Calculated properties

[r2SCAN] KBaTa2O6 [Fm-3m]: transparency bandwidth above the lowest plasmon energy = 2.75 eV, spectral bandwidth of optical hyperbolicity = 0.00 eV, C*ab = 41, lightness in CIE L*a*b* colour space = 17, a* = 37, b* = -18
[r²SCAN+rVV10] Y2PCl2 [R-3m]: transparency bandwidth above the lowest plasmon energy = 0.45 eV, spectral bandwidth of optical hyperbolicity = 1.42 eV, C*ab = 16, lightness in CIE L*a*b* colour space = 52, a* = -10, b* = -12